DFT results

ordered Na0.5Li0.5CrF4 [No. 71], Co substitutional on Cr, 1 out of 6 | WC (remark: doubtful: it includes the strain energy of another functional's geometry) | substitution energy 3.36 eV
BeZn3S3Se (11-20) [No. 160], 7.5 Å thick film | DFT (LDA) | electron affinity 3.25 eV
eta-AuSn4 (001) [No. 68], 13.1 Å thick film | DFT-PBEsol | surface energy 0.62 J/m²
TaW2NbC3 [Cm] | PET-OMat-S (machine-learned potential) | volume 11.9 Å³ per atom
YSn3 (111) [No. 221], 8.0 Å thick film | DFT-PBE (remark: doubtful: it includes the strain energy of another functional's geometry) | surface energy 0.31 J/m²
TaTiRu2, (110) film, thickness ≈ 9 Å | DFT-PBE | theoretical band gap 0.00 eV
BiSb3S2Te4 [No. 8] | r²SCAN+D3(BJ) (remark: doubtful: the gap is so narrow that the bands may be inverted) | hole mass (harmonic mean over directions) 0.082 m_e
1T-TiSe2, sheet, N = 4 layers | optB86b-vdW | work function 5.51 eV
ordered Ba0.5Sr0.5TiO3 [No. 8], K substitutional on Ba, 1 out of 4 | DFT-PBE (remark: doubtful) | net spin moment of the cell 0.415 μB | largest spin moment on one atom 0.032 μB
ordered In0.5Ga0.5S [No. 160], sheet, N = 4 layers | PBE+D3(BJ) | hole mass (harmonic mean over directions) 3.600 m_e
Cs2HgF4 [No. 139], S substitutional on F (next to 1 Hg), ε_biaxial = -1.5%, strain plane (001) in the ordered-cell basis, doping level 1/20 | DFT (LDA) | lattice constant a 4.469 Å | lattice constant c 14.45 Å | mean distance from the doped site to its nearest neighbour 2.309 Å | change in volume per atom 1.626 %
cotunnite-type BaF2 (010), 6.2 Å thick film | PET-MAD-S 1.6 (machine-learned potential) | surface energy 0.63 J/m²; vs experiment: BaF2 (fluorite, Fm-3m): surface energy = 0.28 J/m² (controlled cleavage)
Ge3N4 [No. 159], neutral O interstitial, 28-atom supercell | HSE06@PBE | theoretical widest gap near the Fermi level 3.311 eV | theoretical gap between filled and empty levels 3.311 eV
CdSnAs2 (11-20) [No. 166], 4.0 Å thick film | DFT-PBEsol | ionization energy 5.08 eV
ordered Sn0.5Ge0.5Te (110) [No. 123], 15.3 Å thick film | DFT-HSE06 (remark: doubtful: the step to a band edge, which was taken from another method's bands, may not hold here) | theoretical band gap 0.28 eV
Cd [I4/mmm], (001) surface, 4.3 Å film | PET-OMAD-S (machine-learned potential) | surface energy 0.78 J/m²; vs experiment: Cd (phase not stated): mean surface energy = 0.67 J/m² (573 K)
Mg2SnS3 [P-3m1] | PBE0 | theoretical widest gap near the Fermi level 2.177 eV | theoretical gap between filled and empty levels 2.177 eV
rock-salt AgCl (110), 9.6 Å thick film | rSCAN | electron affinity 4.33 eV; vs experiment: AgCl (Fm-3m): electron affinity = 3 eV
GeSc2SeTe3 [Imm2], (100) surface, 5.8 Å film | SevenNet-l3i5 (machine-learned potential) | surface energy 0.13 J/m²
ZrP2O7 [Pa-3], Cl substituting for O (next to 2 P), 1 in 28 | DFT-PBE | net spin moment of the cell 1 μB | largest spin moment on one atom 0.236 μB
ordered Sc0.75In0.25N [No. 65] | SCAN | formation energy -1.62 eV per atom
Sn2CGe (11-20) [No. 160], 3.9 Å thick film | DFT-PBE | electron affinity 3.99 eV
NiCu2 (110) [No. 12], 4.9 Å thick film | DFT-PBE | surface energy 1.80 J/m²
GaAl3N3P [No. 156] | PET-OMAD-S (machine-learned potential) | formation energy -0.84 eV per atom